Simulation summary

HISS gives the (V_O + C_Si) complex in alpha-quartz silicon dioxide in P3221 (total magnetization (μB): 0 for q = 0, 1 for q = -1, metastable minimum for q = 0) (remark: it has rearranged away from the named sites; such values missed their lab check) a Franck–Condon relaxation energy in charge state 0 after a vertical transition from charge state -1 of 1.66 eV, a Huang–Rhys factor in charge state 0, starting from the geometry of charge state -1 of 43, an effective phonon energy at charge 0, 0/-1 configuration coordinate of 33 meV, a Franck–Condon relaxation energy in charge state -1 after a vertical transition from charge state 0 of 1.75 eV, a Huang–Rhys factor in charge state -1, starting from the geometry of charge state 0 of 39 and an effective phonon energy at charge -1, 0/-1 configuration coordinate of 39 meV.

HSE predicts that the (V_Ga + Mg_Ga) complex in GaN (gallium(III) nitride) (spin magnetic moments of 3 and 2 μB in charge states -1 and -2, respectively) (remark: the spin is unsure; the pair isn't bound at some charges; such values missed their lab check) has a Franck–Condon relaxation energy in charge state -1 after a vertical transition from charge state -2 of 0.46 eV, a Huang–Rhys factor in charge state -1, starting from the geometry of charge state -2 of 11, an effective phonon energy at charge -1, -1/-2 configuration coordinate of 33 meV, a Franck–Condon relaxation energy in charge state -2 after a vertical transition from charge state -1 of 0.54 eV, a Huang–Rhys factor in charge state -2, starting from the geometry of charge state -1 of 12 and an effective phonon energy at charge -2, -1/-2 configuration coordinate of 37 meV.

HISS predicts that Se_O in ZnO (zinc(II) oxide) (spin magnetic moments of 1 and 0 μB in charge states +1 and 0, respectively) (remark: such values missed their lab check) has a Franck–Condon relaxation energy in charge state +1 after a vertical transition from charge state 0 of 0.65 eV, a Huang–Rhys factor in charge state +1, starting from the geometry of charge state 0 of 22, an effective phonon energy at charge +1, +1/0 configuration coordinate of 24 meV, a Franck–Condon relaxation energy in charge state 0 after a vertical transition from charge state +1 of 0.77 eV, a Huang–Rhys factor in charge state 0, starting from the geometry of charge state +1 of 22 and an effective phonon energy at charge 0, +1/0 configuration coordinate of 29 meV.

r²SCAN gives V_O in cassiterite (stannic oxide) (spin magnetic moments of 0 and 1 μB in charge states +2 and +1, respectively) (remark: such values missed their lab check) a Franck–Condon relaxation energy in charge state +2 after a vertical transition from charge state +1 of 0.84 eV, a Huang–Rhys factor in charge state +2, starting from the geometry of charge state +1 of 28, an effective phonon energy at charge +2, +2/+1 configuration coordinate of 23 meV, an effective phonon energy at charge +1, +2/+1 configuration coordinate of 20 meV and an emission FWHM at 0 K for hole capture in charge state +1 of 0.45 eV.

HSE predicts that Pd_Ge in Ge (germanium) (spin magnetic moments of 1 and 0 μB in charge states -1 and -2, respectively) (remark: the spin is unsure; such values missed their lab check) has a Franck–Condon relaxation energy in charge state -1 after a vertical transition from charge state -2 of 0.12 eV, a Huang–Rhys factor in charge state -1, starting from the geometry of charge state -2 of 12, an effective phonon energy at charge -1, -1/-2 configuration coordinate of 10 meV, a Franck–Condon relaxation energy in charge state -2 after a vertical transition from charge state -1 of 0.11 eV, a Huang–Rhys factor in charge state -2, starting from the geometry of charge state -1 of 14 and an effective phonon energy at charge -2, -1/-2 configuration coordinate of 7 meV.

HISS gives C_N in h-boron nitride in P63/mmc (spin magnetic moments of 1 and 0 μB in charge states 0 and -1, respectively) (remark: such values missed their lab check) a Franck–Condon relaxation energy in charge state 0 after a vertical transition from charge state -1 of 0.47 eV, a Huang–Rhys factor in charge state 0, starting from the geometry of charge state -1 of 3.7, an effective phonon energy at charge 0, 0/-1 configuration coordinate of 115 meV, a Franck–Condon relaxation energy in charge state -1 after a vertical transition from charge state 0 of 0.47 eV, a Huang–Rhys factor in charge state -1, starting from the geometry of charge state 0 of 3.6 and an effective phonon energy at charge -1, 0/-1 configuration coordinate of 117 meV.

HSE predicts that Os_In in InP (indium(III) phosphide) (spin magnetic moments of 0 and 1 μB in charge states +1 and 0, respectively) (remark: such values missed their lab check) has a Franck–Condon relaxation energy in charge state +1 after a vertical transition from charge state 0 of 0.18 eV, a Huang–Rhys factor in charge state +1, starting from the geometry of charge state 0 of 11, an effective phonon energy at charge +1, +1/0 configuration coordinate of 14 meV, a Franck–Condon relaxation energy in charge state 0 after a vertical transition from charge state +1 of 0.18 eV, a Huang–Rhys factor in charge state 0, starting from the geometry of charge state +1 of 11 and an effective phonon energy at charge 0, +1/0 configuration coordinate of 15 meV.

r²SCAN predicts that the (W_Hf + Si_Hf) complex in baddeleyite-type hafnium dioxide (total magnetization (μB): 2 for q = -2, 1 for q = -3, metastable minimum for q = -2) (remark: the pair isn't bound at some charges; one charge would lose its carrier to a band; from an extrapolated curve; such values missed their lab check) has a Franck–Condon relaxation energy in charge state -3 after a vertical transition from charge state -2 of 0.60 eV and a Huang–Rhys factor in charge state -3, starting from the geometry of charge state -2 of 15.

DD-r2SCAN gives the (V_As + S_As) complex in GaAs (gallium(III) arsenide) (spin magnetic moments of 0 and 1 μB in charge states 0 and -1, respectively) (remark: the same atoms are lower as another defect; it has rearranged away from the named sites; such values missed their lab check) a Franck–Condon relaxation energy in charge state 0 after a vertical transition from charge state -1 of 0.39 eV and a Franck–Condon relaxation energy in charge state -1 after a vertical transition from charge state 0 of 0.84 eV.

HISS gives the (H_i + Ga_Al) complex in corundum (aluminium oxide) (total magnetization (μB): 0 for q = +1, 1 for q = 0, metastable minimum for q = +1) (remark: one charge is never the lowest (negative U); from an extrapolated curve; such values missed their lab check) a Franck–Condon relaxation energy in charge state 0 after a vertical transition from charge state +1 of 4.33 eV.

HSE predicts that Pd on Zr's site in monoclinic ZrO2 in P21/c (net spin 1 μB at charge +1 and 0 μB at charge 0) (remark: the same atoms are lower as another defect; from an extrapolated curve; such values missed their lab check) has a Franck–Condon relaxation energy in charge state +1 after a vertical transition from charge state 0 of 0.99 eV and a Huang–Rhys factor in charge state +1, starting from the geometry of charge state 0 of 27.

DD-r2SCAN gives As_Ga in β-gallia (gallium site having 6 oxygen neighbours, mean distance 2.00 Å, excess of spin-up over spin-down worth 1 μB at charge +1 and 0 μB at charge 0, charge +1 relaxed to a metastable form) (remark: one charge is never the lowest (negative U); such values missed their lab check) a Franck–Condon relaxation energy in charge state +1 after a vertical transition from charge state 0 of 1.38 eV, a Huang–Rhys factor in charge state +1, starting from the geometry of charge state 0 of 34, an effective phonon energy at charge +1, +1/0 configuration coordinate of 36 meV, a Franck–Condon relaxation energy in charge state 0 after a vertical transition from charge state +1 of 1.42 eV, a Huang–Rhys factor in charge state 0, starting from the geometry of charge state +1 of 39 and an effective phonon energy at charge 0, +1/0 configuration coordinate of 32 meV.

HISS predicts that the (O_i + V_Si) complex in 4H-carborundum (h configuration on the Si sublattice, M(q = 0) = 0 μ_B, M(q = -1) = 1 μ_B) (remark: the same atoms are lower as another defect; the spin is unsure; may be a broken-symmetry spin state; such values missed their lab check) has a Franck–Condon relaxation energy in charge state 0 after a vertical transition from charge state -1 of 0.65 eV, a Huang–Rhys factor in charge state 0, starting from the geometry of charge state -1 of 13, an effective phonon energy at charge 0, 0/-1 configuration coordinate of 45 meV, a Franck–Condon relaxation energy in charge state -1 after a vertical transition from charge state 0 of 0.55 eV, a Huang–Rhys factor in charge state -1, starting from the geometry of charge state 0 of 12 and an effective phonon energy at charge -1, 0/-1 configuration coordinate of 43 meV.

DD-r2SCAN gives Tc_Si in Si (elemental silicon) (spin magnetic moments of 1 and 0 μB in charge states 0 and -1, respectively) (remark: such values missed their lab check) a Franck–Condon relaxation energy in charge state 0 after a vertical transition from charge state -1 of 0.06 eV, a Huang–Rhys factor in charge state 0, starting from the geometry of charge state -1 of 1.8, an effective phonon energy at charge 0, 0/-1 configuration coordinate of 36 meV, a Franck–Condon relaxation energy in charge state -1 after a vertical transition from charge state 0 of 0.07 eV, a Huang–Rhys factor in charge state -1, starting from the geometry of charge state 0 of 1.7 and an effective phonon energy at charge -1, 0/-1 configuration coordinate of 38 meV.

r²SCAN predicts that Sb_La in hexagonal lanthanum(III) oxide (total magnetization (μB): 1 for q = -1, 0 for q = -2, metastable minimum for q = -2) (remark: one charge is never the lowest (negative U); such values missed their lab check) has a Franck–Condon relaxation energy in charge state -1 after a vertical transition from charge state -2 of 1.11 eV, a Huang–Rhys factor in charge state -1, starting from the geometry of charge state -2 of 43, an effective phonon energy at charge -1, -1/-2 configuration coordinate of 21 meV, a Franck–Condon relaxation energy in charge state -2 after a vertical transition from charge state -1 of 1.20 eV, a Huang–Rhys factor in charge state -2, starting from the geometry of charge state -1 of 43 and an effective phonon energy at charge -2, -1/-2 configuration coordinate of 24 meV.

DD-RSH-CAM gives La_B in zinc-blende boron monophosphide in F-43m (remark: not converged with the cell's size; unreliable, as a larger cell changes the relaxation energy greatly) a relaxation energy for electron capture in charge state +1 of 0.16 eV.

HSE predicts that Mg on Zn's site next to N on O's site in InGaZnO4 in P2/m (with its cations ordered, on the O site with 2 Ga + 2 Zn neighbours at a mean 1.99 Å, net spin 1 μB at charge +2 and 0 μB at charge +1, in a metastable form at charge +1) (remark: one charge is never the lowest (negative U); the pair isn't bound at some charges; such values missed their lab check) has a Franck–Condon relaxation energy in charge state +2 after a vertical transition from charge state +1 of 1.27 eV, a Huang–Rhys factor in charge state +2, starting from the geometry of charge state +1 of 31, an effective phonon energy at charge +2, +2/+1 configuration coordinate of 37 meV, a Franck–Condon relaxation energy in charge state +1 after a vertical transition from charge state +2 of 1.31 eV, a Huang–Rhys factor in charge state +1, starting from the geometry of charge state +2 of 35 and an effective phonon energy at charge +1, +2/+1 configuration coordinate of 34 meV.

HISS gives Mg_Cu in Cu2O (dicopper oxide) in Pn-3m (spin magnetic moments of 0 and 1 μB in charge states +1 and 0, respectively) (remark: it has rearranged away from the named sites; such values missed their lab check) a Franck–Condon relaxation energy in charge state +1 after a vertical transition from charge state 0 of 0.29 eV, a Huang–Rhys factor in charge state +1, starting from the geometry of charge state 0 of 19, an effective phonon energy at charge +1, +1/0 configuration coordinate of 14 meV, a Franck–Condon relaxation energy in charge state 0 after a vertical transition from charge state +1 of 0.23 eV, a Huang–Rhys factor in charge state 0, starting from the geometry of charge state +1 of 15 and an effective phonon energy at charge 0, +1/0 configuration coordinate of 13 meV.

r²SCAN predicts that the (H_i + C_O) complex in ordered Hf0.5Zr0.5O2 in Pc (O site, CN = 2 Hf + 1 Zr, ⟨d⟩ = 2.11 Å, M = 1 μB (q = 0) and 0 μB (q = -1), metastable geometry for q = -1) (remark: one charge is never the lowest (negative U); such values missed their lab check) has a Franck–Condon relaxation energy in charge state 0 after a vertical transition from charge state -1 of 1.03 eV, a Huang–Rhys factor in charge state 0, starting from the geometry of charge state -1 of 26, an effective phonon energy at charge 0, 0/-1 configuration coordinate of 33 meV, a Franck–Condon relaxation energy in charge state -1 after a vertical transition from charge state 0 of 1.07 eV, a Huang–Rhys factor in charge state -1, starting from the geometry of charge state 0 of 27 and an effective phonon energy at charge -1, 0/-1 configuration coordinate of 33 meV.

DD-r2SCAN gives the (H_i + Ca_Al) complex in AlN (aluminium nitride) (total magnetization (μB): 0 for q = 0, 1 for q = -1, metastable minimum for q = -1) (remark: one charge is never the lowest (negative U); such values missed their lab check) a Franck–Condon relaxation energy in charge state 0 after a vertical transition from charge state -1 of 3.73 eV.

DD-r2SCAN predicts that Ge_Ti in anatase titania (spin magnetic moments of 1 and 0 μB in charge states +1 and 0, respectively) (remark: from an extrapolated curve; such values missed their lab check) has a Franck–Condon relaxation energy in charge state +1 after a vertical transition from charge state 0 of 1.12 eV and a Huang–Rhys factor in charge state +1, starting from the geometry of charge state 0 of 25.

HISS predicts that Au on Ge's site in rutile GeO2 in P42/mnm (net spin 0 μB at charge +1 and 1 μB at charge 0, in a metastable form at charge 0) (remark: such values missed their lab check) has a Franck–Condon relaxation energy in charge state +1 after a vertical transition from charge state 0 of 1.27 eV, a Huang–Rhys factor in charge state +1, starting from the geometry of charge state 0 of 18, an effective phonon energy at charge +1, +1/0 configuration coordinate of 67 meV, a Franck–Condon relaxation energy in charge state 0 after a vertical transition from charge state +1 of 1.25 eV, a Huang–Rhys factor in charge state 0, starting from the geometry of charge state +1 of 19 and an effective phonon energy at charge 0, +1/0 configuration coordinate of 62 meV.

HISS predicts that Te_O in bixbyite indium sesquioxide (total magnetization (μB): 0 for q = +6, 1 for q = +5, metastable minimum for q = +6) (remark: it has rearranged away from the named sites; a lower state was found; one charge is never the lowest (negative U); an unsure charge correction; from an extrapolated curve; such values missed their lab check) has a Franck–Condon relaxation energy in charge state +5 after a vertical transition from charge state +6 of 2.33 eV.

r²SCAN gives the (Si_N + B_Si) complex in beta-trisilicon tetranitride (nitrogen site having 3 silicon neighbours, mean distance 1.74 Å, excess of spin-up over spin-down worth 1 μB at charge -1 and 0 μB at charge -2, charge -1 relaxed to a metastable form) (remark: one charge is never the lowest (negative U); the same atoms are lower as another defect; such values missed their lab check) a Franck–Condon relaxation energy in charge state -1 after a vertical transition from charge state -2 of 0.92 eV, a Huang–Rhys factor in charge state -1, starting from the geometry of charge state -2 of 26, an effective phonon energy at charge -1, -1/-2 configuration coordinate of 29 meV, a Franck–Condon relaxation energy in charge state -2 after a vertical transition from charge state -1 of 0.93 eV, a Huang–Rhys factor in charge state -2, starting from the geometry of charge state -1 of 25 and an effective phonon energy at charge -2, -1/-2 configuration coordinate of 31 meV.